First-principles data

- low-density amorphous structure of InGaZnO₄ at 5.24 grams per cubic centimetre, O atom (bonded to 1 In and 2 Ga; 3.95 Å from the defect) at interstitial H (charge -1; as H on metal; nearest metals In at 1.8 Å, Zn at 2.7 Å, Zn at 2.7 Å, Ga at 2.9 Å and Ga at 3.3 Å): HSE06 on r²SCAN geometries (remark: such values missed their lab check; a learned potential made the glass; usually not the lowest form at this charge) ¹⁷O NMR quadrupolar coupling parameter C_Q 5.69 MHz